Simulation summary

SCAN+rVV10 predicts that GaIr$_2$Mg (P4/mmm) ((100)-plane biaxial strain: +1.5%) has an electronic density of states near the Fermi level (within about 0.2 eV) of 0.277 states/eV per atom, an average band velocity magnitude at E$_F$ of 8.866 10⁵ m/s, a strain energy per atom of 7.625 meV per atom and a mean in-plane stress σ$_∥$ (positive = tensile) of 5.913 GPa.
PBEsol gives Au$_5$Ti (Cmmm) (at 10 gigapascals) an electronic density of states near the Fermi level (within about 0.2 eV) of 0.727 states/eV per atom, a near-E$_F$ spin polarization of 25.16 % and a highest spin magnetic moment among all atomic sites of 0.419 μ_B.
r2SCAN gives GaCuSeTe (I2$_1$2$_1$2$_1$) (+2.4% biaxial strain in (100), no Poisson relaxation) (remark: without LO-TO splitting) a highest phonon wavenumber at q = 0 (without LO–TO splitting) of 208 cm⁻¹.
PBEsol gives GeSi$_5$C$_6$ (P-4m2) a ΔH$_f$ of -0.16 eV/atom.
r2SCAN+SOC predicts that In4GaPAs4 (Imm2) (-0.8% uniaxial strain along [010]) has a V/N of 26.6 A^3/atom.
r2SCAN gives ordered In$_{0.5}$Al$_{2.5}$N$_2$Sb (R3) a density of 4.290 g/cm3, an average nearest-neighbor distance of 2.015 Å, a cell length a of 6.173 Å, a length of lattice vector c of 19.33 Å and a mean distance d$_{avg}$ of the 4 nearest atoms from the Sb site of 2.625 Å.
r2SCAN predicts that PbB$_2$SnO$_6$ (R-3) (uniaxial strain ε = +1% along [0001]) has a V/N of 12.2 A^3/atom.
r2SCAN gives PdNb$_2$ (I4/mcm) a cell length a of 6.373 Å, a length of lattice vector c of 5.152 Å, a density of 9.276 g/cm3, an average nearest-neighbor distance of 2.665 Å, a shortest bond length from Pd to its first coordination sphere of 2.576 Å and a longest center-to-vertex distance in the Pd coordination polyhedron of 2.747 Å.
PBEsol predicts that Lu$_2$MgGeO$_6$ (R3) ((0001)-plane biaxial strain: +1.2%) has a V/N of 11.3 A^3/atom.
PBEsol+SOC predicts that MnHgBeSe$_3$ (Imm2) (remark: not the ground state) has a highest spin magnetic moment among all atomic sites of 4.265 μ_B and a maximum on-site orbital magnetic moment (absolute value) of 0.010 μ_B.
As measured, CdS (F-43m) has a band gap of 2.42 eV (sphalerite, 298 K). DD-r2SCANH gives cubic CdS (F-43m) a computed E$_{gap}$ of 2.62 eV.
HSE06 predicts that LaPdBi2 (P4/nmm) has an incompressibility of 62 GPa.
r2SCAN+rVV10 gives ordered ZrS$_{0.5}$Se$_{1.5}$ (C2/m) a V/N of 25.1 A^3/atom.
r2SCAN+D3(BJ) predicts that ordered HfSn$_{0.5}$Ge$_{0.5}$O$_4$ (C222) has a V/N of 13.0 A^3/atom.
r2SCAN predicts that LaRu2Si2N (I4/mmm) has a V/N of 16.0 A^3/atom.
r2SCAN+D3(BJ) predicts that Sn$_2$Ge$_4$SiC (Fmm2) (uniaxial strain ε = +2.4% along [001]) has an electronic density of states near the Fermi level (within about 0.2 eV) of 0.035 states/eV per atom.
LDA+SOC predicts that CuMn (P4/mmm) has an electronic density of states near the Fermi level (within about 0.4 eV) of 0.830 states/eV per atom, a highest spin magnetic moment among all atomic sites of 3.116 μ_B and a maximum on-site orbital magnetic moment (absolute value) of 0.021 μ_B.
r2SCAN gives InRbS$_2$ (I-4m2) a computed minimum vertical band gap of 2.168 eV.
PBEsol gives SnAlLu (P-6m2) (remark: doubtful) an average band velocity magnitude at E$_F$ of 6.055 10⁵ m/s.
G0W0+BSE gives ordered Sr$_{0.5}$Ca$_{0.5}$AlSiO$_4$F (C2) ((010)-plane biaxial strain: -2.25%) a n(589 nm) with excitonic effects of 1.706.
HSE06 gives PdTaSi (P-62m) (remark: doubtful: it includes the strain energy of another functional's geometry) a ΔH$_f$ of -0.66 eV/atom.
MACE-MPA-0+D3(BJ) (machine-learned potential) predicts that Sn$_2$MgCaO$_6$ (Imm2) has a V/N of 12.1 A^3/atom.
r2SCAN predicts that ZrMoHfCN$_2$ (Cmcm) (at 16 gigapascals) has a cell length a of 4.449 Å, a b-axis lattice constant of 13.32 Å, a length of lattice vector c of 4.434 Å, a density of 10.25 g/cm3, an average nearest-neighbor distance of 2.179 Å and a shortest bond length from N to its first coordination sphere of 2.186 Å.
PBEsol predicts that InRhTiMg (F-43m) has an incompressibility of 131 GPa.
HSE06 predicts that LaBaS$_2$F (P4/nmm) has a cell length a of 4.216 Å, a length of lattice vector c of 14.69 Å, a density of 4.571 g/cm3, an average nearest-neighbor distance of 2.691 Å, a shortest bond length from La to its first coordination sphere of 2.591 Å and a longest center-to-vertex distance in the La coordination polyhedron of 2.591 Å.
MACE-MPA-0 (machine-learned potential) gives ZnPd$_2$Zr$_3$ (P4mm) a lowest optical phonon frequency at Γ (imaginary shown as negative) of 68.66 cm⁻¹.
MACE-MPA-0 (machine-learned potential) predicts that ZnPdPtSr (R3m) has a lowest optical phonon frequency at Γ (imaginary shown as negative) of 68.36 cm⁻¹.
r2SCAN predicts that ordered Pd$_3$In$_{1.5}$Ga$_{0.5}$Mg (Cmmm) has a lowest optical phonon frequency at Γ (imaginary shown as negative) of 58.47 cm⁻¹.
r2SCAN gives ordered In$_{0.25}$Ga$_{0.75}$Sb$_{0.75}$As$_{0.25}$ (Pmm2) (uniaxial strain ε = +0.75% along [100]) a V/N of 28.8 A^3/atom.
HISS gives ordered Rb$_{0.5}$Li$_{0.5}$HI$_2$ (I222) (remark: without LO-TO splitting) a highest phonon wavenumber at q = 0 (without LO–TO splitting) of 664 cm⁻¹.
PET-OMAD-S (machine-learned potential) gives CaGaAlS4 (P4/nbm) an elastic stiffness coefficient c$_{44}$ of 23.16 GPa, a VRH Poisson's ratio of 0.240, an isotropic aggregate V$_P$ of 4.987 km/s, a v$_t$ (polycrystal) of 2.917 km/s and a θ$_D$^el of 347.8 K.
TASK gives NiO$_2$F$_2$ (P-1) a m$_e$* of 3.37 m_e.